DFT results

Sr4Zr3O10 in I4/mmm (+2% uniaxial strain along [100]) was studied in TM, where its me* equals 0.53 m_e. C5H5FIN in P2_1/m, No. 11 (at 1.5 GPa) was studied in HSE06+D3, where its me* equals 1.56 m_e. Within rev-vdW-DF2, Ga4Se3S in P6_3mc, No. 186 (-1.2% uniaxial strain along [1-100]) is found to have a me* of 0.13 m_e. As2S3 in P-1, No. 2 (-1% biaxial strain in the (001) plane) was studied in rev-vdW-DF2, where its me* equals 0.59 m_e. Within GGA-PBEsol, Sr2AlNbO6 in Fm-3m (-1.5% biaxial strain in the (001) plane) is found to have a me* of 0.83 m_e. Within TASK, Rb3K2LiSb2 in R-3m, No. 166 is found to have a me* of 0.28 m_e. Within r²SCAN+rVV10, Al7PAs6 in R3m, No. 160 is found to have a me* of 0.32 m_e. Within GLLB-SC, Mg4ZnSSe4 in P1 is found to have a me* of 0.24 m_e. Within r²SCAN+D3(BJ), C4Cl4S3 in P-1, No. 2 (at 4.5 GPa) is found to have a me* of 1.23 m_e. Within LAK, Sr3Ga2O6 in I4/mmm, No. 139 is found to have a me* of 0.40 m_e. KAlSiO4 in I-4, No. 82 was studied in mBEEF, where its me* equals 0.54 m_e. β-oxygen (O) (+2% biaxial strain in the (0001) plane) was studied in HSEsol, where its me* equals 2.73 m_e. Within GGA-PBEsol, TiSiO4 in Pmmm (remark: doubtful) is found to have a me* of 1.07 m_e. CsZnP in P-6m2 (-2.4% uniaxial strain along [1-100], other dimensions held) was studied in GGA-PBEsol (remark: doubtful), where its me* equals 0.34 m_e. PbSnS2 in Amm2, No. 38 (+1% biaxial strain in the (001) plane) was studied in r²SCAN, where its me* equals 0.22 m_e. Ba3SrPb2O6 in P-3m1, No. 164 was studied in r²SCAN, where its me* equals 0.56 m_e. C7H8O2Te in P-1, No. 2 was studied in r²SCAN+D3(BJ), where its me* equals 2.29 m_e. Within N12, Pb3Zn3SeTe5 in Cm, No. 8 is found to have a me* of 0.26 m_e. Hf2GeSiO8 in I-4, No. 82 (+1.5% biaxial strain in the (001) plane, other dimensions held) was studied in SCAN, where its me* equals 1.38 m_e. Within HSE06+D3, WSe2 in P-6m2, No. 187 is found to have a me* of 0.48 m_e. Cd3Zn2Se3TeS in Cm was studied in GGA-PBEsol, where its me* equals 0.07 m_e. MgScNO in Pbcm, No. 57 was studied in OFR2, where its me* equals 0.65 m_e. Within MS2, MgAl2Se2S2 in C2 is found to have a me* of 0.32 m_e. monoclinic Ag2CO3 (+1.5% uniaxial strain along [100]) was studied in LAK, where its me* equals 0.66 m_e. C12H8AuN5O3 in C2 (+1.5% biaxial strain in the (001) plane, other dimensions held) was studied in HSE06+D3(BJ), where its me* equals 3.21 m_e. Within rSCAN, PdSe2Br6 in P-1, No. 2 is found to have a me* of 1.40 m_e. Within r²SCAN, Na5H4F in R-3m (+0.5% biaxial strain in the (0001) plane) is found to have a me* of 0.51 m_e. Within PBEsol+D3, LiAlO2 in P63/mmc is found to have a me* of 0.47 m_e. MgSc2ZrO6 in R3, No. 146 was studied in MS0, where its me* equals 2.02 m_e. Within r²SCAN+rVV10, GaS in R-3m, No. 166 (+2% biaxial strain in the (10-10) plane, other dimensions held) is found to have a me* of 0.23 m_e. Within HSE, LiNbO2 in P6_3/mmc, No. 194 is found to have a me* of 1.64 m_e. C4H4N2O3 in P-1, No. 2 was studied in rVV10 (remark: doubtful), where its me* equals 2.44 m_e.